Calculated properties

five-coordinate site of α-AlF3(01-12), reaction Al* + 3 F* + 3 Zn(C2H5)2(g) → Al vacancy + Al(C2H5)3(g) + 3 ZnF(C2H5)(g) at a top Al atom (originally bonded to 5 F), lateral cell area of 1.92 nm²
functional: rev-vdW-DF2//r²SCAN+rVV10
remark: r2SCAN+rVV10 missed its lab check on which materials etch
overall ΔE per removed atom: 6.95 eV

HfF4(100) surface, reaction Hf* + 4 F* + 3 HBr(g) → Hf vacancy + HfFBr3(g) + 3 HF(g) at a top Hf atom (originally bonded to 6 F), lateral cell area of 1.52 nm²
functional: RPBE//r²SCAN+rVV10
remark: r2SCAN+rVV10 missed its lab check on which materials etch
overall ΔE per removed atom: 1.49 eV